Q: What does a mean-field microkinetic model on optB88-vdW//rev-vdW-DF2 (worse than guessing on published processes) give for Ru(hfac)2(CO)2/HCOOH thermal ALD of Ru on Ru(0001) (doses: 10 Pa for 2 s then 100 Pa for 10 s, with 5 s purges, hfac: hexafluoroacetylacetonate) (remark: this model missed its lab check; the model has no sink for the precursor's carbon, so any that stays limits growth; no growth of Ru, with solid C favoured; that may be false, as this functional puts deposition too far uphill)?
A: The net areal density of Ru atoms added per cycle at 100 °C is 0.0083 atoms/nm² and the net areal density of Ru atoms added per cycle at 200 °C is 0.018 atoms/nm².